DFT results

ZrPCl (#156); DFT-LDA; ΔEf: -1.24 eV per atom
ordered Si0.5Sn0.5 (#8); MACE-MPA-0+D3(BJ) (machine-learned potential); atomic volume: 26.4 A^3/atom
WMoS3Se (#156); PBE+D3(BJ); calculated electronic band gap: 0.76 eV
β-gallium monoselenide (#194), -1% biaxial strain in the (0001) plane; PBE+D3(BJ); E_strain: 1.794 meV atom⁻¹; average in-plane stress (σxx + σyy)/2 (tensile > 0): -1.126 GPa
AuAlSe2 (#31), -1.2% uniaxial strain along [100]; PBE+D3(BJ); calculated electronic band gap: 0.27 eV
CoPtCuNi (P4mm); DFT (PBE); calculated density: 12.51 g/cm3; nearest-neighbor distance averaged over all atoms: 2.545 Å; a: 2.657 Å; lattice parameter c: 7.072 Å; average nearest-neighbor distance at the 12-coordinate Cu site: 2.569 Å
ScGe2SbS5, sheet, +1% biaxial strain in its plane; DFT (PBE); E_strain: 1.373 meV atom⁻¹; average in-plane stress (tensile positive): 1.800 N/m
scandium orthoaluminate (#160); DFT (PBEsol); a: 3.206 Å; lattice parameter c: 17.46 Å; calculated density: 3.843 g/cm3; nearest-neighbor distance averaged over all atoms: 1.911 Å; minimum first-shell distance around Al: 1.853 Å; maximum first-shell Al–neighbour separation r_max: 1.903 Å [measured: ScAlO3 (perovskite, Pnma): density = 4.28 g/cm³]